DFT results

According to DFT (r2SCAN), Rb2LaReN4 (space group I-4) (on the lattice of K2LaReN4) (remark: doubtful) has a directional harmonic mean hole mass ⟨1/mh*⟩⁻¹ of 2.550 m0.

According to DFT (PBEsol), MnAu9Cu2 (space group P4/mmm) (at 10 GPa) has a DOS within ~0.4 eV of EF of 0.367 states/eV per atom, a degree of spin polarisation around EF of -29.65 % and a largest local magnetic moment (spin contribution) of 3.876 Bohr magnetons.

According to optB88-vdW, HfTi3Sn2 (space group No. 187) has a DOS within ~0.4 eV of EF of 0.928 states/eV per atom.

According to WC, PbLiSeF (space group No. 129) has an elastic stiffness constant C33 of 65.70 GPa, an elastic stiffness constant C44 of 25.46 GPa, a Poisson's ratio νH in the Hill approximation of 0.303, a polycrystalline longitudinal sound velocity of 3.527 km s⁻¹, a speed of sound (shear waves, polycrystal) of 1.876 km s⁻¹ and a Debye temperature ΘD from the average sound velocity of 235.0 K.

At the mTASK level, C4H9As7 (space group No. 11) shows a DOS within ~0.4 eV of EF of 0.058 states/eV per atom.

According to DFT (PBEsol), Hf3ScAs2 (space group No. 115) has a ΔEf of -0.8 eV/atom.

At the DFT (r2SCAN) level, Y4Zn3Ga (space group R-3m) (at 2 GPa) shows an a-axis length of 4.992 Å, a c of 24.51 Å, a density of 5.852 g/cc, a mean nearest-neighbour (NN) spacing of 3.034 Å, a shortest Y nearest-neighbour distance of 3.009 Å and a longest Y–X distance (X = first-shell neighbor) of 3.120 Å.

At the DFT (LDA) level, AuNCO (space group Cmcm) (at 8 GPa) shows a computed Eg (direct) of 1.144 eV.

According to rVV10, C6H9InF3NO (space group No. 14) (remark: doubtful: two programs disagree under rVV10) has a CBM effective mass of 6.50 m0.

At the DFT (r2SCAN) level, Pd4In3Sn3 (space group No. 6) shows a ΔEf of -0.4 eV/atom.

According to DFT (PBEsol), La5Si4 (space group No. 12) has a ΔEf of -0.7 eV/atom.

According to DFT (r2SCAN), TlCoCl3 (thallium cobalt trichloride) (space group No. 194) (↑↑ spin arrangement) has a largest local magnetic moment (spin contribution) of 2.540 Bohr magnetons.

At the TPSS level, Y3Pt2Ni3 (space group No. 189) shows a computed band gap of 0.0 eV.

At the DFT (r2SCAN) level, Be2Zn3Se3Te2 (space group No. 8) shows a ΔEf of -0.7 eV/atom.

According to rev-vdW-DF2, Ba5Zn6 (space group No. 187) (remark: doubtful: it includes the strain energy of another functional's geometry) has a ΔEf of -0.2 eV/atom.

At the rVV10 level, InSbSe3 (space group No. 156) shows a ΔEf of -0.4 eV/atom.

At the optPBE-vdW level, AgSe2O5 (space group No. 15) (biaxially strained by -4.5% in the (001) plane, cell otherwise fixed) shows a total energy per atom referenced to zero strain of 16.16 meV per atom and an average in-plane stress (tensile positive) of -3.845 GPa.

At the MACE-MPA-0 (machine-learned potential) level, HfZr2TiN4 (space group Fmmm) shows a mean atomic volume of 12 Å³ per atom.

At the r²SCAN+rVV10 level, Li2TeS4 (space group No. 121) (remark: doubtful: two programs disagree under rev-vdW-DF2) shows a mean atomic volume of 24 Å³ per atom.

At the GAM level, AlFeO3 (space group No. 161) (remark: not the ground state) shows a net magnetization of 1.0 μ_B/atom. Experiment gives AlFeO3 (orthorhombic, Pna21) a saturation moment per atom of 0.08 μB (powder, approximate, spontaneous magnetization per Fe).

According to MS1, Au (gold) (uniaxial [110] strain of +2.4%, laterally clamped) has a DOS within ~0.2 eV of EF of 0.285 states/eV per atom and an average Fermi velocity of 13.42 10⁵ m/s.

At the PET-OMat-S (machine-learned potential) level, WNi7 (space group No. 225) shows a mean atomic volume of 11 Å³ per atom.

At the hybrid DFT (HSE06) level, CaNiBr6 (space group No. 148) shows a density of 4.252 g/cc, a mean nearest-neighbour (NN) spacing of 2.458 Å, an a-axis length of 6.559 Å, a c of 18.18 Å and a mean radius of the first coordination shell around the bromine site of 2.384 Å.

At the hybrid DFT (HSE06) level, RbCd4Bi3 (space group No. 123) shows a computed band gap of 0.0 eV.